Computed values

Crystal & Symmetry & Case & Theory & Result \\
\hline
SnGe3SeTe3 & R3m & - & r2SCAN & length of lattice vector a 4.192 angstrom; lattice parameter c 44.07 angstrom \\
Ba$_2$Pt$_3$ & - & (110) film, thickness ≈ 7 Å, Ag substituted for the outermost Pt & HSE06 & work function Φ 2.77 eV \\